Calculated properties

the fcc Rh(111) / 3.6 F atoms per nm² / fcc Rh(111) junction (listed from the bottom up, close-packed rows parallel, the two leads aligned) was studied in r2SCAN (remark: this method missed its lab check; an idealized interface; it has moments that may be an artifact), where its lowest work of separation over all cuts equals 2.95 J m-2.
the Σ35 (513)[11-2] symmetric tilt grain boundary in fcc Al was studied in r2SCAN (remark: not checked against measurements), where its W_sep (work of separation) equals 1.68 J m-2.
the (121) twin boundary in C54-phase TiSi2 (taking a as the shortest and c as the longest cell axis) was studied in RPBE (remark: not checked against measurements), where its W_sep (work of separation) equals 2.10 J m-2.
the Σ5 (310)[001] symmetric tilt grain boundary in bcc W was studied in RPBE (remark: not checked against measurements), where its W_sep (work of separation) equals 5.03 J m-2.
CSL Σ3 asymmetric tilt grain boundary (55-4)/(-1-18), common axis [1-10], in fcc copper was studied in PBEsol (remark: not checked against measurements), where its W_sep (work of separation) equals 3.00 J m-2.
Within RPBE, symmetric [1-100] tilt GB on the (11-27) plane in hcp Ru (remark: not checked against measurements) is found to have a W_sep (work of separation) of 3.78 J m-2.
Within RPBE, Cl at 7.9 atoms per nm² sandwiched by CsCl-type IrAl(110) on either side (listed in order from bottom to top, close-packed rows aligned in plane) (remark: the same calculation in r2SCAN missed its lab check; an idealized interface; a small or negative work is unsure) is found to have a lowest work of separation over all cuts of -0.10 J m-2.
the fcc Ir(111)/H/fcc Ir(111) junction with 12.1 H atoms per nm² (lower layer first, close-packed directions parallel, aligned electrodes) was studied in r2SCAN (remark: this method missed its lab check; an idealized interface; it has moments that may be an artifact), where its lowest work of separation over all cuts equals 3.65 J m-2.
Within PBEsol, the Σ89 (994)[1-10] symmetric tilt grain boundary in bcc Mo (remark: not checked against measurements) is found to have a W_sep (work of separation) of 4.55 J m-2.
the Sigma 3 (11-1)/(-1-15)[1-10] asymmetrical tilt GB in MgO with the NaCl structure was studied in r2SCAN (remark: not checked against measurements), where its W_sep (work of separation) equals 2.10 J m-2.
Within r2SCAN, the (118)[1-10] STGB in C11b MoSi2 (remark: not checked against measurements) is found to have a W_sep (work of separation) of 3.04 J m-2.
the WSi2(110)/O/WSi2(110) contact (C11b leads, 15.5 O atoms/nm²) (listed in order from bottom to top, close-packed rows aligned in plane) was studied in RPBE (remark: the same calculation in r2SCAN missed its lab check; an idealized interface; the parted faces rebuild; a lower structure may exist), where its lowest work of separation over all cuts equals 1.08 J m-2.
Within RPBE, the Σ11 (441)/(-2-25)[1-10] asymmetric tilt grain boundary in CsCl-type NiAl (remark: not checked against measurements) is found to have a W_sep (work of separation) of 2.56 J m-2.